Calculated properties

HSE06 gives oxygen vacancy near the Al2O3/Ge(001) interface (3.4 Å into the amorphous Al2O3 from interface 2, the lower (001) face of Ge against Al2O3, at a site bonded to 3 Al) (remark: one site in one model; shallow levels aren't counted; a nearby site is lower; a lower state of another sort isn't counted; includes a wider rearrangement of the stack; a lower structure may be missing) a q for all E_F within the Ge band gap of 2 e.